Calculated properties

S/Mo(110) at a coverage of 4.8 atoms/nm², recoil ejection of Mo from the surface, outward normal kick, Mo site with 10 Mo-Mo and 1 Mo-S bonds to the surface, 1.83 Å down from the uppermost atom, 0.84 nm² surface cell at 0 K
functional: r2SCAN meta-GGA
remark: this method missed its lab check on differences between elements' cohesive energies
frozen-geometry removal energy E_rem of neutral Mo: 7.12 eV

Si(CH3)4 + SiF2 → CH3Si(CH3)2SiF2CH3 (insertion, gas phase)
functional: transition-state theory with Eckart tunneling on CCSD(T)//ωB97X-D3(BJ)
remark: the same calculation in ωB97M-V missed its lab check on rates; may be far slower at low pressure
log₁₀ of the second-order rate constant (cm³ molecule⁻¹ s⁻¹) in the infinite-pressure limit at 100 °C: -34.7
log₁₀ of the second-order rate constant (cm³ molecule⁻¹ s⁻¹) in the infinite-pressure limit at 200 °C: -30.5
log₁₀ of the second-order rate constant (cm³ molecule⁻¹ s⁻¹) in the infinite-pressure limit at 300 °C: -27.7
log₁₀ of the second-order rate constant (cm³ molecule⁻¹ s⁻¹) in the infinite-pressure limit at 400 °C: -25.7

4-atom tantalum nucleus on the clean GaN(10-10) surface, putative global minimum, unreacted with the surface
functional: DFT (PBEsol)
remark: the same calculation in r2SCAN+rVV10 missed its lab check; the intact adatom is only metastable; rests on an intact structure that is metastable against reacting with the surface; the flat form isn't level
cluster binding energy per atom vs. separated adatoms on the surface (positive = bound): 0.46 eV
single-atom removal energy, referenced to an isolated adatom on the surface: 1.34 eV

amorphous multicomponent oxide with In, Ga and Zn cations in a mole ratio of 2:3:1, O atom (neighbours Ga at 1.85 Å (which has 4 O), Ga at 1.86 Å (4 O), In at 2.13 Å (5 O); 3.92 Å from the defect) at an O vacancy (charge 0; the missing O was bonded to 1 In and 3 Ga; nearest metals In at 1.8 Å, Ga at 2.0 Å, Ga at 2.3 Å, Ga at 2.3 Å and Zn at 3.5 Å), broadening = 1 eV, energy calibrated to expt. ZnO peak
functional: r2SCAN with a full core hole
remark: not checked against measurements; a learned potential made the glass
X-ray absorption cross-section σ at O K-edge peak 1 of 2: 1.05 Mb
O K-edge absorption cross section at the 2nd of 2 peaks: 1.20 Mb

Pca2₁ Hf0.5Zr0.5O2 with Ge on 3.12% and Ce on 3.12% of the cation sites, zero external stress, one Hf15Zr15GeCeO64 SQS supercell, one domain, index 1 for the long axis and 3 for the polar axis, pointing along P relative to fluorite
functional: DFT-LDA
remark: not checked against measurements
C44: 87 GPa
C55: 88 GPa
C66: 126 GPa

bare β-Si3N4(0001), surface Si atom (bonded to 3 N, and to N of the adsorbate; 0.2 Å below the adsorbate-free surface's top heavy atom; one of 3 alike) beside intact adsorbed Zr(NEtMe)4, coverage 0.67 per nm²
functional: r2SCAN+rVV10
remark: the surface is metastable, as it has a lower form; partly dissociated, with a bond stretched by over 18%
distance from Si to its nearest bonded N neighbour: 1.69 Å
Si-N bond length (max): 1.79 Å
Si–N(ads) bond length: 1.79 Å

bare W(110) slab, O atom (bonded to 3 W of the surface) of the adsorbed product of the step OH* → O* + H* (earlier: OH is adsorbed alone), adsorbed at a surface density of 0.88 × 10¹⁴ per cm²
functional: RPBE ΔSCF on r2SCAN+rVV10 geometries
remark: its lab check passed, but had no case like this; the product may have lower forms
O 1s core-level binding energy (CLBE, Fermi-level reference, aligned to one measured peak): 530.57 eV

diamond cubic silicon, Bi_Si–V_Si pair, q = +1, S = 1, approx. Cs point group
functional: HSE06 hybrid DFT
remark: the ground state is unsure
total spin-up minus spin-down population of the Bi atoms: 0.04 electrons
total spin-up minus spin-down population of the Si atoms: 1.96 electrons

OH-terminated α-cristobalite SiO2(101) with 4.9 single Si-OH groups per nm², band of the torsion of OH bonded to Zr (one mode per cell) at the reacting site before the step Zr-O-H* + HfCl4 → Zr-O-HfCl3* + HCl (earlier: ZrCl4 binds at O-H and loses Cl as HCl, then H2O replaces the grafted group's Cl with OH, releasing HCl (three times)), 1.6 nm² supercell
functional: r2SCAN+rVV10
remark: less sure, as it couples to atoms that were held
contribution of the assigned motion to the band: 73 %

a-Ga-Zn-O (cation ratio Ga:Zn = 1:1), O atom (bonded to 2 Ga and 1 Zn; 3.89 Å from the defect) at interstitial H (charge +1; as a hydroxyl; nearest metals Zn at 2.3 Å, Ga at 2.3 Å, Zn at 2.4 Å, Ga at 2.6 Å and Ga at 2.6 Å)
functional: r2SCAN meta-GGA
remark: not checked against measurements; a learned potential made the glass; without the cell's charged background, about 0.2 eV higher per unit of positive charge; with the core hole its sign may differ
initial-state O 1s core-level binding energy shift relative to the O average in the defect-free film: -0.32 eV
initial-state oxygen 1s core-electron binding energy minus that of the same atom without the defect: 0.05 eV

N dangling bond (backed by two Si) near the interface of Si3N4 on GaN(1-100), 3.1 Å into the amorphous Si3N4 from interface 1, total charge 0, reaction: N• + H2 → N-H + H
functional: r2SCAN meta-GGA
remark: one path at one site in one model; not checked against measurements
activation energy of the forward reaction: 0.29 eV
reverse barrier: 0.85 eV
energy of the final state relative to the initial state: -0.55 eV

zinc-blende-structure ZnS(110), clean, etch step *Zn + *SH + HBr(g) → *Zn-Br + H2S(g) (HBr turning SH into H2S; once the site has reacted with 1 HBr), surface unit cell of 1.22 nm²
functional: transition-state theory on rev-vdW-DF2//r2SCAN+rVV10
remark: not checked against measurements; a higher saddle may lie on the way; a lower path may exist; the barrier may be largely the molecule's release from another site; the saddle may be that of another motion
common logarithm of the reaction frequency per free site in s⁻¹ at 25 °C, gas supplied at 1 Torr: -2.9
common logarithm of the reaction frequency per free site in s⁻¹ at 250 °C, gas supplied at 1 Torr: -0.3
common logarithm of the reaction frequency per free site in s⁻¹ at 600 °C, gas supplied at 1 Torr: 1.2
log10 of the surface reaction rate constant in s⁻¹ at 25 °C, from the adsorbed state: -2.3
log10 of the surface reaction rate constant in s⁻¹ at 250 °C, from the adsorbed state: 4.5
log10 of the surface reaction rate constant in s⁻¹ at 600 °C, from the adsorbed state: 8.1

bare Ir(111), C atom (in C5H5; bonded to H and 2 C, and to Ir of the surface; one of 5 alike) of reacted MgCp2 (split into C5H5Mg (on Ir) and C5H5 (on Ir)), coverage 0.98 per nm²
functional: r2SCAN ΔSCF on r2SCAN+rVV10 geometries
remark: not checked against measurements; other products may be lower
core-level C 1s binding-energy shift (relative to C bonded to H, 2 C and Mg in gaseous MgCp2, after adding the adsorbate-free surface's work function): -0.22 eV
initial-state part of the C 1s shift (relative to C bonded to H, 2 C and Mg in gaseous MgCp2, after adding the adsorbate-free surface's work function): 2.50 eV
final-state (screening) part of the C 1s shift (relative to C bonded to H, 2 C and Mg in gaseous MgCp2, after adding the adsorbate-free surface's work function): -2.72 eV

amorphous HfO2 with 6.7 OH per nm², reaction O-H* + O-HfCl3* → (O)2HfCl2* + HCl (later ligand exchange; following O-H* + HfCl4 → O-HfCl3* + HCl; the grafted Hf is bonded to one O and one OH of the surface), 1.19 nm² cell
functional: ωB97M-V//r2SCAN+rVV10
remark: not checked against measurements; one patch of a glass that a learned potential made
reaction energy to the separated products at the best site found: 0.93 eV

Mg and Si co-doped wurtzite AlN (8.33% and 8.33% of cation sites, respectively), ε = 0% (biaxial), (0001) film, Al40Mg4Si4N48 SQS supercell, collective wurtzite-to-wurtzite inversion via the layered-hexagonal geometry
functional: r2SCAN+rVV10
average anion displacement during polarization switching, measured against the cations: 1.179 Å
anion effective charge Z_eff averaged over its displacement: -2.98 e

the reaction Al(CH2CHCH2)(N(CH3)2)* → Al(CH2CHCH2)* + N(CH3)2* on Al-terminated Ni2Al3(10-11)
functional: r2SCAN+rVV10//rev-vdW-DF2
remark: the same calculation in rev-vdW-DF2 missed its lab check
activation energy (Ea) relative to the adsorbed reactant state: 0.86 eV

Co interstitial in hydrogenated amorphous silicon carbonitride (a-SiCN:H, 21 at.% H), charge -1, Fermi level at the gap centre, ⟨lowest-energy site⟩ averaged over the simulation cells
functional: HSE06 on r2SCAN geometries
remark: not checked against measurements; the glass is a bond-switching model; the guest binds to a flaw of the glass in some cells; the glass settled further in some cells
dissolution energy with respect to a free Co atom: -2.24 eV

a-In-Ga-O (cation ratio In:Ga = 1:2), Ga atom (bonded to 4 O; 3.72 Å from the defect) at an O vacancy holding one H (charge -1; as H on metal; the missing O was bonded to 2 In and 2 Ga; nearest metals In at 1.8 Å, Ga at 2.0 Å, In at 2.1 Å, Ga at 2.5 Å and Ga at 3.7 Å)
functional: r2SCAN meta-GGA
remark: such values missed their lab check; a learned potential made the glass; metals trap two of the electrons, and in HSE06 such forms are almost never as stable as charge +1
⁷¹Ga quadrupole coupling C_Q (eQV_zz/h): -17.1 MHz
asymmetry ηQ of the quadrupole coupling tensor: 0.80

polar orthorhombic (Pca21) Hf0.5Zr0.5O2 with Se on 6.25% of the anion sites, stress-free, one quasi-random Hf16Zr16O60Se4 cell, uniform polarization reversal with oxygen crossing the cation planes, through Pbcm
functional: HSE06 on r2SCAN+rVV10 geometries
remark: not checked against measurements
ferroelectric switching barrier: 68.0 meV per formula unit

Pca2₁ ZrO2:N (3.12% anion-site substitution, 1.56% of O sites vacant for charge compensation), (001) film at +2% biaxial strain, Zr32O61N2 cell, lowest unconstrained path found for polarization reversal in 32 formula units
functional: DFT-LDA
remark: not checked against measurements; the path passes a structure below both polar states
ferroelectric switching barrier: 22.2 meV per formula unit

BaF2 (111), reaction Ba* + 2 F* + HNMe2(g) → Ba vacancy + BaF(NMe2)(g) + HF(g) at a top Ba atom (originally bonded to 7 F), surface unit cell of 1.48 nm²
functional: HSE06-D3(BJ)//r2SCAN+rVV10
remark: r2SCAN+rVV10 missed its lab check on which materials etch
overall reaction energy per atom removed: 7.50 eV

clean Ge(111)-2×2 with adatoms, reaction Si3H8(g) → SiH(SiH3)2* + H* (dissociative adsorption; SiH(SiH3)2 goes to the Ge rest atom and H to the Ge adatom) at an adatom and the nearest rest atom (bare Ge and bare Ge), 1.66 nm² cell
functional: r2SCAN+rVV10
new Si-Ge bond length in the product: 2.40 Å
new H-Ge bond length in the product: 1.60 Å

m-zirconium dioxide, Ir_Zr defect, charge -2, spin 1/2, about C1 symmetry, nucleus: Zr with 7 O at 2.06 to 2.29 Å and 1 Ir at 2.83 Å, 2.83 Å from the atom with the most spin
functional: HSE06 hybrid DFT
remark: hardly checked against measurements for such a metal; this charge is never the stable one; the isotropic part is numerically unsure by about 3 MHz; the isotropic part lacks core polarization
smallest-magnitude principal value of the ⁹¹Zr hyperfine tensor: 1.99 MHz
zirconium-91 principal hyperfine coupling (intermediate in magnitude): 2.46 MHz
zirconium-91 principal hyperfine coupling (largest in magnitude): 3.60 MHz

a parallel bilayer of MgCl2 on ZrS2 in AbC CaB stacking, sites lettered from the bottom, anions in capitals, strained to a common lattice
functional: r2SCAN+rVV10
remark: not checked against measurements
relative stacking energy (AbC AbC taken as zero): 56.51 meV per unit cell
perpendicular distance between facing atomic planes of neighbouring layers: 3.657 Å
Δφ (electrostatic potential in vacuum, above minus below): 90.3 mV

periclase (magnesium oxide), Li_Mg–Na_Mg pair, charge -1, spin 1/2, about Cs symmetry, nucleus: O with 4 Mg at 2.03 to 2.16 Å and 1 Na at 2.26 Å, with the most spin
functional: HSE06 hybrid DFT
remark: HSE06, which gave the structure, may spread the hole too far
p-orbital spin population in the atom's PAW sphere: 0.577 electrons

gas-phase silylation reaction MoO2I2 + SiH2Cl2 → MoO2(SiHCl2)I + HI
functional: transition-state theory with Eckart tunneling on ωB97M-V//ωB97X-D3(BJ)
remark: not checked against measurements
log10 of the reaction efficiency k/k_coll at 100 °C in the high-pressure limit: -27.8
log10 of the reaction efficiency k/k_coll at 200 °C in the high-pressure limit: -23.0
log10 of the reaction efficiency k/k_coll at 300 °C in the high-pressure limit: -19.9
log10 of the reaction efficiency k/k_coll at 400 °C in the high-pressure limit: -17.7

SnS-type monolayer PbSnS2 with Sn and S in the upper half and Pb and S in the lower half, uniform polarization reversal at fixed lattice
functional: HSE06 on r2SCAN+rVV10 geometries
remark: not checked against measurements; not at this method's own saddle
FE switching barrier height: 23.64 meV per 4-atom cell

bare Ta(110) slab, F atom (bonded to 3 Ta of the surface; one of 4 alike) of reacted hexafluorobutadiene (split into 4 × F (on Ta) and C4F2 (on Ta)), adsorbed at a surface density of 0.81 × 10¹⁴ per cm²
functional: r2SCAN on r2SCAN+rVV10 geometries
remark: other products may be lower
atoms-in-molecules (AIM) charge on F in the ground state: -0.78 e
final-state Bader charge of F, including the core-hole charge: -0.09 e
extra electrons in the adsorbate's Bader volumes with the core hole relative to the ground state (overestimate of charge transfer): 0.37
difference between the highest and lowest initial-state F 1s shifts of like atoms: 0.07 eV

O vacancy with added N near the interface of monoclinic HfO2(001) on amorphous SiO2, 0.8 Å inside the m-HfO2 layer, measured from interface 2
functional: HISS
remark: one site in one model; a metastable level in HSE06; the same calculation in HSE06 missed its lab check
ε(+1/0) − E_VBM (monoclinic HfO2): 3.07 eV
ε(0/-1) − E_VBM (monoclinic HfO2): 3.25 eV

a-In-Ga-O (cation ratio In:Ga = 2:1), O atom (bonded to 3 Ga; 2.49 Å from the defect) at an O vacancy holding one H (charge +1; as H on metal; the missing O was bonded to 2 In and 1 Ga; nearest metals Ga at 1.9 Å, In at 2.1 Å, In at 2.4 Å, Ga at 3.0 Å and In at 3.1 Å)
functional: LAK on r2SCAN geometries
remark: such values missed their lab check; a learned potential made the glass
¹⁷O quadrupolar coupling constant C_Q: 5.27 MHz

the product complex of the gas-phase ligand exchange GaH2(C2H5) + AlH3 → GaH3 + AlH2(C2H5), singlet
functional: ωB97X-D3(BJ)
H–Al Mayer BO (additional inter-reactant bond): 0.46
net Hirshfeld charge on the first reactant moiety: -0.05 e

ZnO (zinc oxide) in P63mc, Sn_Zn at the perfect basal screw dislocation, Burgers vector 1/3⟨11-20⟩, line along ⟨11-20⟩, core structure: shuffle set, in the middle of a six-membered ring, one defect per 12.9 Å of line
functional: dielectric-dependent r2SCAN hybrid on r2SCAN geometries
remark: the same calculation in r2SCAN missed its lab check in Si; the core shifts or is rebuilt, so it depends on the defects' spacing
binding energy to the dislocation in charge state +2 (positive = attractive): 0.48 eV